Calculated properties

| Compound | Space group | Theory | Transverse acoustic velocity v_T in polycrystalline form [km s⁻¹] | Elastic Debye temperature θ_D [K] |
|---|---|---|---|---|
| orthorhombic NaYSTe | Cmmm | PBEsol | 2.688 | 301.2 |
| monoclinic HgCd₂MgS₄ | Pm | PBEsol | 1.848 | 214.2 |
| MgMn3SeTe3 | C2 | PBEsol | 1.488 | 164.3 |
| orthorhombic BeCd₂SeTe₂ | Imm2 | r2SCAN | 1.850 | 202.1 |
| triclinic Cd₃ZnBe₂Te₆ | P1 | SevenNet-0 (machine-learned potential) | 1.504 | 162.3 |
| BaSrSnTe3 | C2/m | MACE-MPA-0 (machine-learned potential) | 1.871 | 182.2 |
| hexagonal W₂VN₃ | P6̄2c | PBEsol | 4.229 | 658.9 |
| tetragonal Ni₈PtPd | P4/m | EAM (force field) | 2.508 | 370.9 |
| triclinic AlInCu₂S₂Se₂ | P1 | PBEsol | 2.397 | 290.6 |
| tetragonal PdNi₃Fe₂ | P4/mmm | r2SCAN | 2.811 | 412.8 |
| orthorhombic SnHf₂GeO₈ | C222 | SevenNet-0+D3(BJ) (machine-learned potential) | 2.594 | 368.0 |
| TaZn2 | I4/mmm | PBEsol | 2.473 | 334.4 |
| orthorhombic Ca₄NBiTe | Cmcm | PBEsol | 2.536 | 283.4 |
| orthorhombic MgCa₂SbAs | Cmc2₁ | r2SCAN | 2.834 | 310.2 |
| Ir6Zn3Zr2Al | Immm | PET-OMat-S (machine-learned potential) | 2.390 | 321.5 |
| cubic Be₄SO₃ | P4̄3m | AM05 | 6.345 | 1020 |
| Cs2Ac2Se3S | Pm | PET-OMat-S (machine-learned potential) | 1.756 | 172.2 |
| MnPt2Ni9 | P-3m1 | PET-OMat-S (machine-learned potential) | 2.786 | 406.3 |
| orthorhombic MgIr₃ | Cmmm | HSE06 | 2.924 | 399.9 |
| orthorhombic Rh₄Ba₂Ge₂AsP | Amm2 | PET-OMAD-S (machine-learned potential) | 2.332 | 282.8 |
| Ag2CdSiSe2S2 | Pc | PET-OMat-S (machine-learned potential) | 1.778 | 205.0 |
| monoclinic Al₄Au₄VNb₃ | C2/m | MACE-MPA-0 (machine-learned potential) | 2.252 | 296.0 |
| orthorhombic Ru₃Co₃Ta₂ | Fmmm | optPBE-vdW | 3.053 | 425.4 |
| CsNaIn2Br4 | P2/m | PBEsol | 1.237 | 125.3 |
| tetragonal Al₅As₃Sb₂ | I4̄m2 | PBEsol | 2.936 | 331.7 |
| rhombohedral AlInZn₃Se₅S | R3 | PBEsol | 2.203 | 255.4 |
| orthorhombic PdNi₂Se₄ | Cmmm | PBEsol | 1.896 | 246.1 |
| tetragonal InCu₂BSe₄ | I4̄ | PET-OMAD-S (machine-learned potential) | 2.266 | 277.6 |
| hexagonal WVN₂ | P6̄2m | r2SCAN | 4.632 | 723.5 |
| trigonal Au₉Ti₂Hf | P3̄m1 | MACE-MPA-0 (machine-learned potential) | 1.200 | 154.6 |
| orthorhombic PtNiGd₂Cd₂Ge₄ | C222 | SevenNet-l3i5 (machine-learned potential) | 1.536 | 191.7 |
| monoclinic ZrHfY₂N₂O₄ | C2 | PBEsol | 3.580 | 505.9 |